DFT results

Re (rhenium) (space group P6$_{3}$/mmc), under [2-1-10] uniaxial tensile stress by r2SCAN (remark: in r2SCAN the structure is unstable, or nearly so, even before it's strained; the structure may change to another form before the highest stress) -> shortest Re–Re bond length at peak stress among bonds present in the unstrained crystal 2.69 Å, longest Re–Re bond length at peak stress (bonds as defined in the unstrained crystal) 3.15 Å